Computed values

* bilayer of a-ZrO$_2$ on top of a-Al$_2$O$_3$, Zr atom (bonded to 6 O at 2.10 to 2.22 Å; 2.2 Å from the defect's centre; 2.6 Å into the amorphous ZrO2 from the interface) at an O vacancy (charge 0; 1.9 Å into the amorphous ZrO2 from the interface) in a stack: hybrid DFT (HSE06) (remark: one small model of the interface) Zr IAO charge (ground state) 1.37 e
* amorphous SiO$_2$ with an orthorhombic Hf$_{0.5}$Zr$_{0.5}$O$_2$(100) overlayer, Zr atom (bonded to 6 O at 2.04 to 2.43 Å and 1 Zr at 3.28 Å; 2.0 Å from the defect's centre; 4.2 Å into the orthorhombic Hf0.5Zr0.5O2 from the interface) at an O vacancy (charge -2; 5.9 Å into the orthorhombic Hf0.5Zr0.5O2 from the interface) in a stack: hybrid DFT (HSE06) (remark: one small model of the interface; the alloy is an ordered stand-in) Zr IAO charge (ground state) 1.14 e